Computed values

## GeSi9C2 [Cm]
PET-OMAD-S (machine-learned potential) results
lowest ω_opt(Γ) (< 0 if imaginary): 74.48 cm^-1

## In2Ga2P3Sb [Amm2], -2.4% uniaxial deformation along [100]
DFT (r2SCAN) results
remark: doubtful: the gap is so narrow that the bands may be crossed or inverted
calculated minimum direct band gap: 0.044 eV